First-principles data

[LDA (VWN)] Sr2Pb2O3S (space group Fmm2, orthorhombic): m_h* (harmonic average over directions) = 0.295 m_e
[GGA-PBE] MgLa2P2Te (space group P-6m2, hexagonal): m_h* (harmonic average over directions) = 0.549 m_e
[r2SCAN meta-GGA] MnTiO3 (space group R3c) (remark: doubtful): m_h* (harmonic average over directions) = 4.822 m_e
[GGA-PBEsol] BeS2 (space group Cccm, orthorhombic), (001) in-plane biaxial strain of +4.5%, no out-of-plane cell relaxation: m_h* (harmonic average over directions) = 0.242 m_e, ΔE vs. the undeformed cell = 31.08 meV per atom, average in-plane stress (σ_xx + σ_yy)/2 (tensile > 0) = 4.941 GPa
[rev-vdW-DF2] MoWSe2Te2 (space group P-6m2, hexagonal): m_h* (harmonic average over directions) = 0.637 m_e
[GGA-PBEsol] CdInAlO4 (space group R3m, rhombohedral): m_h* (harmonic average over directions) = 2.540 m_e
[GGA-PBE] zinc telluride (ZnTe), (001) in-plane biaxial strain of +3.6%, no out-of-plane cell relaxation: m_h* (harmonic average over directions) = 0.144 m_e, ΔE vs. the undeformed cell = 20.37 meV per atom, average in-plane stress (σ_xx + σ_yy)/2 (tensile > 0) = 2.939 GPa [experiment: unstrained ZnTe (F-43m): hole mass 0.6 m_e (300 K)]
[mBJ] KAuSeO6 (space group P312, trigonal), under 12 GPa pressure: m_h* (harmonic average over directions) = 2.947 m_e
[PBE+D3(BJ)] Mg3ZnO4 (space group Cmmm, orthorhombic), ε = -2.4% along [010], all other strain components zero (remark: doubtful): m_h* (harmonic average over directions) = 1.318 m_e
[r2SCAN meta-GGA] cubic perovskite calcium hafnium oxide (space group Pm-3m, cubic) (remark: doubtful): m_h* (harmonic average over directions) = 1.276 m_e
[PBE+D3(BJ)] Cs2HgSe2 (space group Pbam): m_h* (harmonic average over directions) = 2.928 m_e
[r2SCAN+D3(BJ)] CdZnSSe (space group P3m1, trigonal): m_h* (harmonic average over directions) = 0.362 m_e
[GGA-PBE] Sr2HfPbO6 (space group Fm-3m, cubic) (remark: doubtful): m_h* (harmonic average over directions) = 1.293 m_e
[GGA-PBEsol] Mg4ZnO5 (space group I4/mmm, tetragonal): m_h* (harmonic average over directions) = 0.845 m_e
[GGA-PBE] Li2InGaO4 (space group P2/m, monoclinic) (remark: doubtful): m_h* (harmonic average over directions) = 1.305 m_e
[GGA-PBEsol] Li7NbO6 (space group R3, rhombohedral), (10-10) biaxial strain, ε = +3% (remark: doubtful): m_h* (harmonic average over directions) = 1.311 m_e
[DFT-LDA] W4S5Se3 (space group P3m1, trigonal), (0001) biaxial strain, ε = -1.5%: m_h* (harmonic average over directions) = 0.851 m_e
[PBE+D3(BJ)] WMoS2Se2 (space group P3m1, trigonal): m_h* (harmonic average over directions) = 0.758 m_e
[rev-vdW-DF2] Ge2Sb2STe4 (space group R3m): m_h* (harmonic average over directions) = 0.683 m_e
[PBE+D3(BJ)] Ta2Mo2O11 (space group R-3m, rhombohedral), +1.5% [11-20] uniaxial strain (remark: doubtful): m_h* (harmonic average over directions) = 2.303 m_e
[GGA-PBE] GeSiO4 (space group C222_1, orthorhombic), +1% [001] uniaxial strain: m_h* (harmonic average over directions) = 2.646 m_e
[GGA-PBEsol] caesium copper trichloride (CsCuCl3) (space group C222_1, orthorhombic), (001) biaxial strain, ε = +1%: m_h* (harmonic average over directions) = 2.442 m_e, ΔE vs. the undeformed cell = 0.334 meV per atom, average in-plane stress (σ_xx + σ_yy)/2 (tensile > 0) = 0.329 GPa
[GGA-PBEsol] HfZrTi2O8 (space group Imm2, orthorhombic), (001) biaxial strain, ε = +1.6%: m_h* (harmonic average over directions) = 2.768 m_e, ΔE vs. the undeformed cell = 5.910 meV per atom, average in-plane stress (σ_xx + σ_yy)/2 (tensile > 0) = 5.317 GPa
[DFT-LDA] Na4Br3Cl (space group Pm-3m, cubic), (001) biaxial strain, ε = -1%: m_h* (harmonic average over directions) = 0.894 m_e, ΔE vs. the undeformed cell = 1.142 meV per atom, average in-plane stress (σ_xx + σ_yy)/2 (tensile > 0) = -0.721 GPa
[revTPSS] 2H-carborundum, (10-10) biaxial strain, ε = +0.8%: m_h* (harmonic average over directions) = 0.668 m_e [experiment: unstrained SiC (4H, P63mc): hole mass 1 m_e (density-of-states)]
[GGA-PBEsol] LaSbSc2O6 (space group R32, rhombohedral): m_h* (harmonic average over directions) = 1.618 m_e
[WC] Cd4Se3Te (space group Cm), +3.38% shear strain between [010] and [100]: m_h* (harmonic average over directions) = 0.128 m_e, ΔE vs. the undeformed cell = 1.074 meV per atom, shear stress τ = 0.349 GPa
[GGA-PBEsol] Ba2PbGeF12 (space group C2/m, monoclinic), -3% [010] uniaxial strain: m_h* (harmonic average over directions) = 3.323 m_e, ΔE vs. the undeformed cell = 2.800 meV per atom, axial stress under uniaxial loading (tensile positive) = -1.774 GPa
[GGA-PBEsol] BaSrZr2O6 (space group Pmm2, orthorhombic) (remark: doubtful): m_h* (harmonic average over directions) = 1.407 m_e
[DFT-LDA] CdZn3SSe3 (space group R3m): m_h* (harmonic average over directions) = 0.240 m_e, G_VRH = 26.51 GPa, E_VRH = 70.68 GPa, C11 = 112.1 GPa, C12 = 51.02 GPa
[GGA-PBEsol] YSc2Al2N5 (space group Imm2, orthorhombic): m_h* (harmonic average over directions) = 0.388 m_e
[GGA-PBE] GaAl3B2N6 (space group P3m1): m_h* (harmonic average over directions) = 0.785 m_e